{"compound": "Ir₂CoPt", "space_group": "R3m, #160", "system": "V_Co⁰, supercell of 36 atoms", "method": "GGA-PBEsol", "DOS near E_F (about ±0.4 eV) [states/eV per atom]": 1.181, "spin polarisation in the vicinity of the Fermi level [%]": -14.79, "max. atomic spin moment m_s [μB]": 1.633}
{"compound": "Fe₄Co₃NiB₄", "space_group": "Amm2, #38", "system": "Mo_Fe (site 2 of 3), 1 out of 12", "method": "HISS", "DOS near E_F (about ±0.4 eV) [states/eV per atom]": 0.224, "spin polarisation in the vicinity of the Fermi level [%]": -10.80, "net μ_spin per cell [μB]": 47.89, "max. atomic spin moment m_s [μB]": 3.190}
{"compound": "RhPd₂Cu₅", "space_group": "I4/mmm, #139", "method": "optB88-vdW", "DOS near E_F (about ±0.4 eV) [states/eV per atom]": 0.867}
{"compound": "V₄C₂PS", "space_group": "P-6m2, #187", "system": "v_S⁰, supercell of 32 atoms", "method": "LAK", "DOS near E_F (about ±0.4 eV) [states/eV per atom]": 0.534}
{"compound": "Zr3Zn3N", "space_group": "Fd-3m", "system": "Sn substituting for Zn (6-fold site), 1 in 12", "method": "GGA-PBEsol", "DOS near E_F (about ±0.4 eV) [states/eV per atom]": 0.622}
{"compound": "Ba8Bi5Se", "space_group": "I-4", "method": "r²SCAN", "DOS near E_F (about ±0.4 eV) [states/eV per atom]": 0.675}
{"compound": "A15-type V₃Ge", "system": "Nb_Ge, 1 out of 8", "method": "TM", "DOS near E_F (about ±0.4 eV) [states/eV per atom]": 1.124}
{"compound": "CaAuZn₂", "space_group": "P2₁/m, #11", "method": "AM05", "DOS near E_F (about ±0.4 eV) [states/eV per atom]": 0.479}
{"compound": "CaNi₄AsP₂", "space_group": "P4/mmm, #123", "system": "V_P⁰, supercell of 32 atoms", "method": "GGA-PBEsol", "DOS near E_F (about ±0.4 eV) [states/eV per atom]": 0.612}
{"compound": "Ru₇Rh₂Pt₅", "space_group": "P3m1, #156", "method": "LDA+SOC", "DOS near E_F (about ±0.4 eV) [states/eV per atom]": 1.197}
{"compound": "Sc₂PdAg", "space_group": "Fm-3m, #225", "system": "V_Ag⁰, supercell of 32 atoms", "method": "optB88-vdW", "DOS near E_F (about ±0.4 eV) [states/eV per atom]": 0.914}
{"compound": "Mg₆Si₂N", "space_group": "Fm-3m, #225", "method": "HSE", "DOS near E_F (about ±0.4 eV) [states/eV per atom]": 0.311}
{"compound": "TaWS₄", "space_group": "R3m, #160", "system": "Ta_W⁰, supercell of 24 atoms", "method": "LDA", "DOS near E_F (about ±0.4 eV) [states/eV per atom]": 0.462}
{"compound": "L12 Pt3Sn", "space_group": "Pm-3m", "method": "HSE", "DOS near E_F (about ±0.4 eV) [states/eV per atom]": 0.238}
{"compound": "TaW₅Mo", "space_group": "Fmm2, #42", "system": "vanadium incorporated on the W sublattice (site 1 of 5), 10% V substitution", "method": "vdW-DF2", "DOS near E_F (about ±0.4 eV) [states/eV per atom]": 0.508}
{"compound": "VIr3", "space_group": "Pm-3m", "system": "As substituting for Ir, 1 in 24", "method": "r²SCAN+SOC", "DOS near E_F (about ±0.4 eV) [states/eV per atom]": 0.693}
{"compound": "Nb₂MoCu", "space_group": "P4/mmm, #123", "system": "W_Mo, 1 out of 8", "method": "HSE", "DOS near E_F (about ±0.4 eV) [states/eV per atom]": 0.613}
{"compound": "La₈SiSb₅", "space_group": "I-4, #82", "system": "V_La⁰ (3-fold site), supercell of 28 atoms", "method": "r²SCAN", "DOS near E_F (about ±0.4 eV) [states/eV per atom]": 0.786}
{"compound": "WCo₂Ni", "space_group": "P4/mmm, #123", "method": "r²SCAN", "DOS near E_F (about ±0.4 eV) [states/eV per atom]": 0.808}
{"compound": "NbW₃S₆Se₂", "space_group": "Imm2, #44", "system": "Bi_Se, 1 out of 4", "method": "r²SCAN+D3(BJ)-ATM+SOC", "DOS near E_F (about ±0.4 eV) [states/eV per atom]": 0.338}
{"compound": "FeRhCoGa", "space_group": "F-43m, #216", "system": "Zn_Ga, 1 out of 8", "method": "r²SCAN", "remark": "doubtful: the average over energy may be far from the value at the Fermi level itself, and can even change the other way", "DOS near E_F (about ±0.4 eV) [states/eV per atom]": 0.252, "spin polarisation in the vicinity of the Fermi level [%]": 33.37}
{"compound": "MoPdSe4", "space_group": "P21/c", "method": "AM05", "DOS near E_F (about ±0.4 eV) [states/eV per atom]": 0.598}
{"compound": "NbMo₃Al₂C₂", "space_group": "P3m1, #156", "method": "vdW-DF3-opt1", "DOS near E_F (about ±0.4 eV) [states/eV per atom]": 0.523}
{"compound": "Ta₃WS₆Se₂", "space_group": "Imm2, #44", "method": "optPBE-vdW", "DOS near E_F (about ±0.4 eV) [states/eV per atom]": 0.521}